First-principles data

r2SCAN gives an O atom (bonded to 2 Ga and 1 Zn at 1.83 to 2.06 Å) in low-density a-InGaZnO4 (ρ = 4.75 g/cm³) (pristine, quenched model 5) (remark: such values missed their lab check; a learned potential made the glass) a ¹⁷O quadrupole coupling constant (C_Q) of 5.45 MHz and a η (EFG) of 0.45.